Crystal; System; Method; Shortest bond length from Ba to the ligand's phosphoryl O [Å]; Longest bond length from Ba to the ligand's phosphoryl O [Å]; Bond length from Ba to the ligand's alcohol OH [Å]; Shortest Ba–O(aqua) bond length [Å]; Longest Ba–O(H2O) bond [Å]
neutral complex [Ba(C2H6O7P2)(H2O)6] in water; "distorted capped square antiprismatic, singlet, ligand bound by 1 alcohol OH and 2 phosphoryl O, protonated at coordinated alcohol O and phosphoryl O ×2; ligand, in any protonation state: 1-hydroxyethane-1,1-diphosphonate"; B3LYP-D4/C-PCM with no outer waters; 2.737; 2.904; 2.897; 2.809; 2.908